crystal; case; functional; remark; result
Ir(acac)(CO)₂* → Ir(CO)₂* + acac* on Ir(100); acac: acetylacetonate; rev-vdW-DF2; "this method missed its lab check; it probably has a faster way to split; only an estimate, as no saddle converged"; "activation barrier from the adsorbed reactant 0.56 eV; energy of the transition state relative to the gas-phase reactant -2.91 eV"
CCHCHCHCCHCHC* dissociation into CHCHCHC* and CCHCHC* on O-precovered Rh(111) (6.0 O/nm²); lateral cell area: 1.01 nm²; r2SCAN+rVV10//rev-vdW-DF2; "the same calculation in rev-vdW-DF2 missed its lab check on clean surfaces' barriers; the layer rearranges into a higher form than its reference, and a lower one may exist; the slab's lower magnetic state isn't used"; activation barrier from the adsorbed reactant 1.21 eV
HI* → H* + I* on CH₃-precovered Ru(0001) (6.9 CH₃/nm²); lateral cell area: 1.02 nm²; rev-vdW-DF2; "this method missed its lab check on clean surfaces' barriers; the saddle has no imaginary mode on a rigid slab; the saddle is mainly another motion than the bond's breaking"; "activation barrier from the adsorbed reactant 0.24 eV; reverse activation barrier from the separately adsorbed products 2.36 eV"
bond cleavage in (CH₃)₂NNH₂* to yield CH₃N(CH₂)NH₂* and H* on Mo(110) with an acetylacetonate adlayer of 2.3 ligands nm⁻²; 1.75 nm² cell, acac: acetylacetonate; r2SCAN+rVV10//rev-vdW-DF2; "the same calculation in rev-vdW-DF2 missed its lab check on clean surfaces' barriers; the layer has a lower arrangement that the search missed"; activation barrier from the adsorbed reactant 0.51 eV